Calculated properties

ZrAsSe (P4/nmm) was studied in r2SCAN meta-GGA, where its absolute value of the nuclear quadrupole coupling constant of arsenic equals 131 MHz, its highest zero-field quadrupole resonance frequency of the As nuclei equals 65.6 MHz, its principal EFG component Vzz at the Se site equals -4.72 ×10²¹ V/m² and its EFG asymmetry parameter η at the Se site equals 0.00.